Simulation summary

r2SCAN+rVV10 run on BaCaP2O6 [P312] finished: computed electronic band gap = 5.17 eV